Compound & Space group & Case & Theory & Remark & Energy of substitution [eV] \\
\hline
Al$_{3}$GaAs$_{4}$ & P1, No. 1 & Si replacing Ga ($\mathrm{Si_{Ga}}$), 1 in 4 & GGA-PBEsol & doubtful & 1.40 \\
Al$_{2}$GaN$_{3}$ & Cm, No. 8 & Ge replacing Ga ($\mathrm{Ge_{Ga}}$) (site 2 of 2), 1 in 6 & r²SCAN & doubtful: it includes the strain energy of another functional's geometry & 3.35 \\
WTaS$_{4}$ & P-6m2, No. 187 & Nb replacing W ($\mathrm{Nb_{W}}$), 1 in 4 & MACE-MPA-0 (machine-learned potential) & doubtful: it includes the strain energy of another functional's geometry & -0.74 \\
HfSTe & P3m1, No. 156 & As replacing S ($\mathrm{As_{S}}$), 1 in 9 & PET-OMAD-S (machine-learned potential) & doubtful: it includes the strain energy of another functional's geometry & 1.81 \\
In3GaS4 & P3m1 & Hg substituting for In (site 1 of 3), 1 in 12 & r2SCAN+rVV10 & doubtful: it includes the strain energy of another functional's geometry & 1.78 \\
Pt$_{2}$Rh & P-3m1, No. 164 & Pd replacing Rh ($\mathrm{Pd_{Rh}}$), under +1.5% of biaxial strain in the (0001) plane ({111} on the underlying cubic axes), 1 in 9 & GGA-PBE & - & 0.07 \\
ε-CoSi & - & Cu replacing Co ($\mathrm{Cu_{Co}}$), 1 in 16 & GGA-PBEsol & - & 1.58 \\
NaLiHg & P-6m2 & In substituting for Li, 1 in 12 & TPSS & doubtful: it includes the strain energy of another functional's geometry & -0.11 \\
NiCoVSi$_{3}$ & R3m, No. 160 & Mn replacing vanadium ($\mathrm{Mn_{V}}$), 1 in 4 & SevenNet-0 (machine-learned potential) & - & 0.52 \\
Li$_{3}$PSe$_{4}$ & I-42m, No. 121 & Pb replacing Li ($\mathrm{Pb_{Li}}$) (site 2 of 2), 1 in 12 & GGA-PBE & - & 2.65 \\
HfSiC$_{2}$ & Cmc2$_{1}$, No. 36 & Ga replacing Si ($\mathrm{Ga_{Si}}$), under +1.5% of biaxial strain in the (10-10) plane (on the ordered crystal's own axes), 1 in 8 & r²SCAN & doubtful: it includes the strain energy of another functional's geometry & 1.64 \\
Mo$_{3}$TaS$_{8}$ & Pmm2, No. 25 & Br replacing S ($\mathrm{Br_{S}}$) (site 1 of 4), 1 in 16 & MACE-MPA-0 (machine-learned potential) & doubtful: it includes the strain energy of another functional's geometry & 0.55 \\